MnPt3Ge (space group P-1) by r2SCAN -> volume per atom 15.3 Å3/atom
La4Pt2Ga5 (space group P2/m) by r2SCAN -> resistivity × MFP, worst axis 31.6 ×10⁻¹⁶ Ω m²
Li2AgUBr8 (space group P-1) by r2SCAN+U -> net magnetization 0.00 μB/atom
YbZn11 (space group I41/amd) by r2SCAN -> average partial charge on ytterbium by Bader partitioning 1.41 e, average partial charge on zinc by Bader partitioning -0.13 e